First-principles data

Within DFT (PBEsol), the (10-10) hexagonal Mg3Y3AgZn2 surface in #189 (12.9 Å film) is found to have an E_vac − E_F of 3.2 eV.